- monoclinic hafnium dioxide, pair made of indium at the hafnium position and the hydrogen interstitial (In_Hf–H_i), lowest-energy configuration for each charge state: HSE06 (remark: the pair may not be bound; not checked against measurements) ΔEf (q = -2, EF = E_VBM) at a hydrostatic volume change ΔV/V0 = -1.5% 173 meV, ΔEf (q = -2, EF = E_VBM) at a hydrostatic volume change ΔV/V0 = +1.5% -132 meV, E_form(ε_biax = +2%) − E_form(ε_biax = 0), (001) plane, q = -2, EF = EV -335 meV, ΔEf (q = -2, EF = E_VBM) at -1% strain under uniaxial stress along [100] 154 meV, ΔEf (q = -2, EF = E_VBM) at +1% strain under uniaxial stress along [100] -148 meV